DFT results

Calculations on orthorhombic silicon(IV) oxide (110) in C2221, #20 (4.3 Å slab) with PBE+D3(BJ) yield an ionization potential of 8.3 eV. Experiment gives SiO2 (amorphous) an ionisation energy of 9.4 eV.
Calculations on face-centered cubic metallic silver (001) (12.4 Å slab) with BLYP yield an electronic density of states near the Fermi level (within about 0.2 eV) of 0.263 states/eV per atom.
Calculations on CuAl2-type chromium diantimonide (101) (4.3 Å slab) with LDA yield a net magnetic moment μ of 1.2 μB/atom.
With GGA-PBEsol, we obtain for a 2D sheet of Si3H (Br-terminated in place of the outermost H) an electron affinity (EA) of 4.6 eV.